* Ir(110)/ZrO2(100)/Ir(110) heterostructure in short circuit with ZrO2 in the P42/nmc phase, 8 cation planes thick, clamped to the polar phase's lattice, pseudocubic indices, fourfold axis in the plane along the polar phase's long axis, fcc Ir strained to fit the film, abrupt single-domain model, at the wider of its two interfaces: r²SCAN+rVV10 (remark: not checked against measurements; the film reconstructed here) areal density of O(film)–Ir(electrode) contacts 7.5 per nm², closest O(film)···Ir(electrode) contact 1.99 Å, average O–Ir contact length (O in the film, Ir in the electrode) 2.02 Å, areal density of Zr(film)–Ir(electrode) contacts 15.0 per nm², closest Zr(film)···Ir(electrode) contact 2.84 Å, average Zr–Ir contact length (Zr in the film, Ir in the electrode) 3.18 Å